Calculations on CH2CCCHCHCHCO adsorbed on Rh(211) with rev-vdW-DF2 (remark: this method missed its lab check) yield a formation energy referenced to gas-phase CH₄, H₂O and H₂ of 6.43 eV. Calculations on N on O's site in amorphous In-Ga-Zn oxide (In:Ga:Zn = 1:2:1) (at an O site originally bonded to Ga at 1.84 Å, Ga at 1.87 Å, Zn at 2.33 Å, Fermi level at the conduction band minimum, against ½N2 and ½O2) with HSE06 (relaxed in HSE06) (remark: a learned potential made the glass; not checked against measurements, and a related check on crystals missed; one site in one model) yield a defect formation energy, q = +1 of 5.58 eV, a defect formation energy, q = 0 of 4.43 eV and a defect formation energy, q = -1 of 3.73 eV. With DD-PBE0, we obtain for substitutional Cl at the O site in a-InGaZnO with In:Ga:Zn = 2:3:1 (O site coordinated by one Ga (1.86 Å), one Zn (2.05 Å) and two In (2.10, 2.30 Å) in the pristine host, Fermi level at CBM, relative to ½Cl₂ and ½O₂) (remark: a learned potential made the glass; not checked against measurements; one site in one model; the ion has left its site, so it's more like an interstitial near a neutral vacancy) a defect formation energy, q = -1 of 2.92 eV. Calculations on O interstitial in amorphous In-Ga-O (In:Ga = 3:1) (Fermi energy at the conduction band edge, ½O₂ reference, site relaxing to an O–O peroxide dimer in the 0 charge state, with Ga at 1.96 Å and In at 2.20 Å on one end, Ga at 1.88 Å and In at 2.56 Å on the other) with r2SCAN (remark: a learned potential made the glass; not checked against measurements, and a related check on crystals missed; a single hole may be bound too weakly; one site in one model) yield a defect formation energy, q = -1 of 0.37 eV. Calculations on BH₂ on (CH₃)₃CN/Mo(110) at a precoverage of 2.9 (CH₃)₃CN/nm² (lateral cell area: 1.75 nm²) with r2SCAN+rVV10//rev-vdW-DF2 (remark: the same calculation in rev-vdW-DF2 missed its lab check on clean surfaces) yield a reaction energy of formation from gaseous BH₃ and gaseous H₂ of -2.58 eV. With HSE06, we obtain for a Si vacancy near the interface of pseudomorphic Si0.5Ge0.5 on Si(001) (0.7 Å into the Si from interface 1, at a site bonded to 1 Ge + 3 Si, Fermi level at the VBM of Si0.5Ge0.5, against Si) (remark: one site in one model; the defect moves or rebonds away from this site; not checked against measurements) a formation energy (q = -1) of 3.55 eV and a formation energy (q = -2) of 4.07 eV. Calculations on CH₂C adsorbed on tetragonal MoSi₂(110) with mixed Mo/Si termination with optB88-vdW//rev-vdW-DF2 (remark: the same calculation in rev-vdW-DF2 missed its lab check) yield a reaction energy of formation from gaseous CH₄ and gaseous H₂ of 1.50 eV. With RPBE//rev-vdW-DF2, we obtain for AlCl2 adsorbed on Al-terminated θ-CuAl2(001) (remark: the same calculation in rev-vdW-DF2 missed its lab check) a formation energy E_f with respect to solid aluminum and gaseous HCl and H₂ of -2.64 eV. Calculations on cyclo[CH₂CH₂CH₂CH₂CH]/CoSi₂(111) adsorption system (Si-terminated surface) with rev-vdW-DF2 (remark: this method missed its lab check) yield a reaction energy of formation from gaseous CH₄ and gaseous H₂ of 3.26 eV. With rev-vdW-DF2, we obtain for Ir(CH₂CHCH₂)(CH₂CCH₂)(ads) on Ir(111) (remark: this method missed its lab check) a formation energy E_f with respect to solid iridium and gaseous CH₄ and H₂ of 4.86 eV. With HSE06, we obtain for nitrogen substituting for oxygen in amorphous gallium zinc oxide with Ga:Zn = 2:1 (on a threefold O site with Ga (1.82, 1.84 Å) and Zn (1.95 Å) neighbors in the defect-free host, Fermi energy at the conduction band edge, with respect to ½N₂ and ½O₂) (remark: a learned potential made the glass; not checked against measurements, and a related check on crystals missed; a single hole may be bound too weakly; one site in one model) a defect formation energy, q = 0 of 4.60 eV. With DD-PBE0, we obtain for substitutional F at the O site in a-InGaZnO with In:Ga:Zn = 2:1:1 (oxygen position formerly bound to gallium (1.87 Å) and indium (2.05, 2.14 Å), electron chemical potential at the CBM, atomic references ½F₂ and ½O₂) (remark: a learned potential made the glass; not checked against measurements; one site in one model) a defect formation energy, q = +1 of -0.10 eV. With rev-vdW-DF2, we obtain for W(C₂H₅)(ads) on W(110) (remark: this method missed its lab check) a formation energy E_f with respect to solid tungsten and gaseous CH₄ and H₂ of 1.96 eV. With r2SCAN+rVV10//rev-vdW-DF2, we obtain for CH₂C(CH)OH(ads) on Pt(111) (remark: the same calculation in rev-vdW-DF2 missed its lab check) a formation energy referenced to gas-phase CH₄, H₂O and H₂ of 2.83 eV. Calculations on Ta(NH)I₄_ad on N-term. ε-TaN(101̄1) with r2SCAN+rVV10//rev-vdW-DF2 (remark: the same calculation in rev-vdW-DF2 missed its lab check) yield an E_form using solid Ta and HI, NH₃ and H₂ gases as references of -9.67 eV. With HSE06, we obtain for O interstitial in amorphous In-Ga-O (In:Ga = 1:2) (Fermi energy at the conduction band edge, ½O₂ reference, site relaxing to an O–O peroxide dimer in the 0 charge state, with Ga at 1.95 Å and In at 2.18 Å on one end, two In at 2.14 and 2.15 Å on the other) (remark: a learned potential made the glass; not checked against measurements, and a related check on crystals missed; a single hole may be bound too weakly; one site in one model; includes a lasting rearrangement of the glass) a defect formation energy, q = -1 of 0.33 eV. With rev-vdW-DF2, we obtain for CH₂CCHCH adsorbed on Si-terminated PtSi(011) (axes b < a < c) (remark: this method missed its lab check) a reaction energy of formation from gaseous CH₄ and gaseous H₂ of 3.85 eV. With r2SCAN+rVV10//rev-vdW-DF2, we obtain for CH₃CCHCCH on the Al/Co-terminated (110) surface of CoAl (remark: the same calculation in rev-vdW-DF2 missed its lab check; the slab's lower magnetic state isn't used) a reaction energy of formation from gaseous CH₄ and gaseous H₂ of 4.89 eV. Calculations on Ta(N(CH₃)₂)4(ads) on Al₃Ta(110) (Al termination) with r2SCAN+rVV10//rev-vdW-DF2 (remark: the same calculation in rev-vdW-DF2 missed its lab check) yield an E_form using solid Ta and CH₄, NH₃ and H₂ gases as references of 5.86 eV. Calculations on a Ge vacancy near the pseudomorphic Si₀.₇₅Ge₀.₂₅/Si(001) interface (0.7 Å into the Si0.75Ge0.25 from interface 1, at a site bonded to 4 Si, Fermi level at the VBM of Si0.75Ge0.25, against Ge) with HISS (remark: one site in one model; the defect moves or rebonds away from this site; not checked against measurements) yield a formation energy (q = -1) of 4.88 eV. With rev-vdW-DF2, we obtain for SiBr2Cl adsorbed on Si-terminated tetragonal WSi2(112) (remark: this method missed its lab check) a ΔE_f [HCl(g)/SiH₄(g)/HBr(g)/H₂(g) reference] of -3.59 eV. With HISS, we obtain for interstitial Hf near the interface of monoclinic HfO2(001) on amorphous SiO2 (1.1 Å into the amorphous SiO2 from interface 2, bonded to 5 O at charge +4, bonded to 6 O at charge -2, Fermi level at the VBM of monoclinic HfO2, against hcp Hf) (remark: one site in one model; includes a wider rearrangement of the stack; the defect moves or rebonds away from this site; not converged with the cell's size; a hybrid's energy for a metal is a doubtful reference; not checked against measurements) a formation energy (q = +4) of -17.30 eV. Calculations on interstitial O in amorphous InGaZnO4 (cooled at 270 K/ps) (at a site where it rests at charge 0 as a peroxide ion, with O bonded to Ga at 2.05 Å, and O bonded to Zn at 1.98 Å, In at 2.28 Å, In at 2.29 Å, Fermi level at the conduction band minimum, against ½O2) with HSE06 (remark: a learned potential made the glass; not checked against measurements, and a related check on crystals missed; a single hole may be bound too weakly; one site in one model; includes a lasting rearrangement of the glass; a lower form of another sort isn't counted) yield a defect formation energy, q = -1 of 0.49 eV. With HISS, we obtain for a C vacancy near the interface of SiO2 on 4H-SiC(11-20) (3.8 Å into the 4H-SiC from interface 1, at a site bonded to 4 Si, Fermi level at the VBM of 4H-SiC, against graphite) (remark: one site in one model; not checked against measurements) a formation energy (q = +2) of 1.50 eV, a formation energy (q = +1) of 3.32 eV, a formation energy (q = 0) of 5.31 eV, a formation energy (q = -1) of 8.56 eV and a formation energy (q = -2) of 11.81 eV. With r2SCAN, we obtain for O-vacancy defect near the interface of an amorphous Al₂O₃ film on amorphous InGa₃Zn₂O₈ (z = 5.0 Å into a-InGa₃Zn₂O₈ (z = 0 at interface 2), bonding neighbors: 2 Ga, 2 Zn, E_F = 0 at the a-InGa₃Zn₂O₈ VBM, O₂ molecules as chemical potential reference) (remark: one site in one model; not converged with the cell's size; a lower structure may be missing; not checked against measurements) a formation energy (q = +2) of 0.07 eV. With HISS, we obtain for two H trapped at one O vacancy in amorphous In–Ga–Zn–O with an In:Ga:Zn cation ratio of 1:3:2 (site-averaged, E_F at the CBM, relative to ½O₂ and ½H₂) (remark: a learned potential made the glass; not checked against measurements) a defect formation energy, q = +2 of 4.42 eV and a defect formation energy, q = 0 of 4.30 eV. Calculations on SiFCH₃(ads) on TiSi₂(021) (C49 structure, Si termination, a < c < b) with RPBE//rev-vdW-DF2 (remark: the same calculation in rev-vdW-DF2 missed its lab check) yield a ΔE_f [CH₄(g)/SiH₄(g)/HF(g)/H₂(g) reference] of -0.94 eV. Calculations on CHCHCHC on the Al/Rh-terminated (110) surface of RhAl with RPBE//rev-vdW-DF2 (remark: the same calculation in rev-vdW-DF2 missed its lab check) yield a reaction energy of formation from gaseous CH₄ and gaseous H₂ of 6.55 eV. With DD-PBE0, we obtain for chlorine substituting for oxygen in amorphous indium gallium oxide with In:Ga = 1:1 (on a threefold O site with Ga (1.88, 1.90 Å) and In (2.18 Å) neighbors in the defect-free host, Fermi energy at the conduction band edge, with respect to ½Cl₂ and ½O₂) (remark: a learned potential made the glass; not checked against measurements; one site in one model; may include the glass's own relaxation) a defect formation energy, q = +1 of 2.80 eV and a defect formation energy, q = -1 of 3.61 eV. With HISS, we obtain for O-vacancy defect near the interface of an amorphous HfO₂ film on amorphous InGaZnO₄ (0.0 Å into the amorphous HfO2 from interface 1, at a site bonded to 2 Hf + 1 In + 1 Zn, Fermi level at the VBM of amorphous InGaZnO4, against O2 molecules) (remark: one site in one model; includes a wider rearrangement of the stack; not checked against measurements) a formation energy (q = 0) of 3.45 eV. With HISS, we obtain for interstitial O in a non-crystalline In-Ga-Zn mixed oxide (In:Ga:Zn = 4:1:1 by moles of metal) (at a site where it rests at charge 0 as a peroxide ion, with O bonded to In at 2.16 Å, In at 2.18 Å, and O bonded to Zn at 2.07 Å, In at 2.32 Å, In at 2.40 Å, Fermi level at the conduction band minimum, against ½O2) (remark: a learned potential made the glass; not checked against measurements, and a related check on crystals missed; one site in one model) a defect formation energy, q = 0 of 0.54 eV and a defect formation energy, q = -2 of -2.17 eV. Calculations on CH₃CH₂C(O)CHCCHCHCH(ads) on Ru(0001) with r2SCAN+rVV10//rev-vdW-DF2 (remark: the same calculation in rev-vdW-DF2 missed its lab check) yield a formation energy referenced to gas-phase CH₄, H₂O and H₂ of 6.55 eV.